Simulation summary

Task: estimate the PBEsol on HSE06 geometries result for a vacancy–vacancy defect pair (VMg–VO) in rock salt magnesia (charge +1, spin 1/2, about C4v symmetry).
Answer: total spin population on the Mg atoms -0.01 electrons and total spin population on the O atoms 1.01 electrons

Task: estimate the HSE06 result for Mg on Si's site in diamond cubic Si in Fd-3m (charge 0, spin 1, about C3v symmetry).
Answer: total spin population on the Mg atoms 0.23 electrons and total spin population on the Si atoms 1.77 electrons

Q: What does r2SCAN on HSE06 geometries give for a Mg–N defect pair (MgSi–NO) in α-quartz silicon dioxide (charge +1, spin 1, about C1 symmetry)?
A: The total spin population on the Mg atoms is 0.00 electrons, the total spin population on the N atoms is 1.36 electrons, the total spin population on the O atoms is 0.58 electrons and the total spin population on the Si atoms is 0.06 electrons.

Task: estimate the r2SCAN on HSE06 geometries result for Si-site Mg (MgSi) in β-silicon nitride (charge -1, spin 1/2, about Cs symmetry).
Answer: total spin population on the Mg atoms 0.00 electrons, total spin population on the N atoms 1.00 electrons and total spin population on the Si atoms 0.00 electrons